Simulation summary

- Ba2ScBiO6 in R-3, #148, in the Pb2ScBiO6 lattice: PBEsol (remark: doubtful) orientationally averaged effective hole mass (harmonic average) 2.363 m0
- BaCdAsF in P4/nmm, #129, [001] axis strained by +1.5%, remaining dimensions unchanged: r2SCAN orientationally averaged effective hole mass (harmonic average) 0.424 m0
- In3GaS4 in Cm, #8: rev-vdW-DF2 orientationally averaged effective hole mass (harmonic average) 0.241 m0
- IF5 in Cmc21: GLLB-SC (remark: doubtful) orientationally averaged effective hole mass (harmonic average) 1.875 m0
- ZnGa2SnO6 in R3, #146: PBEsol orientationally averaged effective hole mass (harmonic average) 1.901 m0
- TiSi3C4 in Amm2, #38: revTPSS (remark: doubtful) orientationally averaged effective hole mass (harmonic average) 1.319 m0
- CaPbTl2Se2Cl2 in R3m, #160: r2SCAN+rVV10 orientationally averaged effective hole mass (harmonic average) 0.456 m0
- C18H14N2S4 in P21/c, +0.5% biaxial strain in the (100) plane: HSE06+D3(BJ) (remark: doubtful) orientationally averaged effective hole mass (harmonic average) 4.829 m0
- C2N2O6S2 in C2/c, #15: LDA (remark: doubtful) orientationally averaged effective hole mass (harmonic average) 6.817 m0
- InGaCl6 in C2, #5: r2SCAN orientationally averaged effective hole mass (harmonic average) 2.378 m0
- KMnCl3 in Pm-3m, #221: LDA orientationally averaged effective hole mass (harmonic average) 1.022 m0, maximum local spin moment 4.173 μB [measured: KMnCl3 (α, Pnma): ordered moment 4.6 μB (for Mn)]
- C22H12S2 in P21, #4, shear strain of +3% between the [010] and [100] directions: PBEsol+D3 (remark: doubtful: the cells may differ in a second way, such as a distortion that only some of them made, so their differences needn't come from the stated change) orientationally averaged effective hole mass (harmonic average) 1.593 m0